DFT results

Within HSE06 hybrid DFT, Li2HfBr6 (space group P-31m, #162) is found to have a calculated smallest valence-to-conduction band separation at the same k-point of 4.45 eV. Be2VN3 (space group P-3m1) was studied in a learned potential, on a structure that the potential relaxed and DFT didn't, where its V_MLIP (MLIP-relaxed geometry, not DFT-relaxed) equals 7.99 A^3/atom, its formation energy from a machine-learning potential on its own relaxed structure without DFT relaxation equals -0.836 eV per atom and its ML-potential decomposition energy (negative if stable, structure relaxed by the potential and not by DFT) equals 250 meV/atom. silver trifluoride (space group C2/c, #15) was studied in r2SCAN meta-GGA, where its average volume per atom equals 14.5 A^3/atom. Fe2Ir2Al (space group I4/mmm, #139) was studied in DFT (PBE), where its calculated energy gap equals 0.00 eV. LiAlSi3O8 (space group P-4, #81) was studied in HSE06 hybrid DFT, where its calculated smallest valence-to-conduction band separation at the same k-point equals 7.45 eV. RbNiWCl6 (space group P3m1, #156) was studied in r2SCAN+U+rVV10, where its net spin moment equals 0.00 Bohr magnetons per atom. Within DFT (PBE), Li5Si2 (space group R-3m, #166) is found to have a heat of formation of -0.28 eV per atom. Within r2SCAN+U, Ac2Ni2O5 (space group P4/mmm, #123) is found to have a crystal density of 8.92 g/cm3. zinc-blende cuprous chloride was studied in DD-r2SCANH with spin-orbit coupling, where its calculated energy gap equals 3.05 eV. Experimentally, it has a band gap of 3.4 eV (direct). K2ZnF4 (space group I-42m) was studied in r2SCAN+U, where its net spin moment equals 0.00 Bohr magnetons per atom. EuPdIn (space group Pnma, #62) was studied in DFT (PBE), where its crystal density equals 8.57 g/cm3, its energy above the lowest-energy combination of other phases equals -36 meV/atom, its cohesive energy equals 3.38 eV per atom and its DOS at the Fermi level equals 0.98 per eV per atom. Within r2SCAN+rVV10, RbAuS (space group Cmcm, #63) is found to have a B0 of 21 GPa. Within r2SCAN meta-GGA, KMn4AsS3 (space group Cmcm) is found to have a crystal density of 3.11 g/cm3, an energy above the lowest-energy combination of other phases of 41 meV/atom and a cohesive energy of 3.82 eV per atom. Sr2TiReO6 (space group P4/mmm, #123) was studied in HSE06 hybrid DFT, where its calculated smallest valence-to-conduction band separation at the same k-point equals 2.38 eV and its crystal density equals 6.91 g/cm3. Fe2CoB (space group I-4, #82) was studied in r2SCAN meta-GGA, where its average volume per atom equals 9.7 A^3/atom. Within DFT (PBE), Li2FeO4 (space group I-4, #82) is found to have an average volume per atom of 12.7 A^3/atom. Nd2MgSnO6 (space group P21/c, #14) was studied in r2SCAN meta-GGA (remark: 4f moments left out), where its net spin moment equals 0.00 Bohr magnetons per atom. Within r2SCAN+U, NaFeO3 (space group Pm-3m, #221) is found to have a crystal density of 4.03 g/cm3, an energy above the lowest-energy combination of other phases of 204 meV/atom and a DOS at the Fermi level of 0.30 per eV per atom. cuprite copper(I) oxide was studied in HSE06 hybrid DFT, where its calculated energy gap equals 2.06 eV. When it is measured, the band gap is 2.0 eV (0 K). Within r2SCAN+D4, SbBr3Cl2 (space group P63/mmc, #194) is found to have a calculated energy gap of 1.29 eV. Within r2SCAN+rVV10, NaLuO2 (space group I41/amd) is found to have a heat of formation of -3.10 eV per atom. Sc9Pt4Ge (space group P63/mmc, #194) was studied in r2SCAN meta-GGA, where its crystal density equals 7.55 g/cm3, its energy above the lowest-energy combination of other phases equals 123 meV/atom, its cohesive energy equals 5.42 eV per atom and its DOS at the Fermi level equals 0.58 per eV per atom. Within strained cells' stresses (r2SCAN+rVV10), Rb4OBr2 (space group I4/mmm, #139) (temperature: 300, carriers: electrons, doping: 19) is found to have a longitudinal elastic stiffness given to AMSET of 27 GPa. Sr4GeSb4 (space group P-43n) was studied in r2SCAN meta-GGA, where its crystal density equals 4.77 g/cm3, its energy above the lowest-energy combination of other phases equals 19 meV/atom and its cohesive energy equals 3.38 eV per atom.